Ti3NbMn6Al2 (P3m1) (element: Al, hole: whole) was studied in r²SCAN, with a whole hole (remark: may be 1 to 2 eV off in a magnet with no gap), where its Al K-edge energy at the first inflection point (full core hole) equals 1558.2 eV, its energy of the first absorption maximum at the aluminum K edge in the full-core-hole (FCH) approximation equals 1558.9 eV and its Al K-edge XAS energy at maximum intensity, E_max (FCH) equals 1565.2 eV.